Computed values

HSE06 gives the (10-3) face of SbAs3Te6 (P2_1/m) (top layer a half-occupied layer of Te, then Te, Te and As, from the bulk band edges) an electron affinity of 4.17 eV.
DD-RSH-CAM gives the K_{Ba} defect in Ba7ZrB6O18 (R-3) (Wyckoff site 18f, x = 0.04, y = 0.47, z = 0.31) (remark: further charges may be stable) a transition level above valence band (0/-1) of 2.19 eV and a transition level below conduction band (0/-1) of 5.64 eV.
HSE06 gives Si on Ga's site next to a vacancy of As in CuAu-I ordered InGaAs2 (P-4m2) (an ordered alloy) a net spin moment (charge +2) of 0 μB, a net spin moment (charge +1) of 1 μB and a net spin moment (charge 0) of 0 μB.
r2SCAN+rVV10 with HSE06 band edges predicts that Si on Ga's site in YGaS3 (Ama2) (in the growth that favours it most) (remark: further charges may be stable) has a formation energy with Fermi level at valence band top (charge +1) of -1.41 eV and a formation energy with Fermi level at valence band top (charge -1) of 4.04 eV.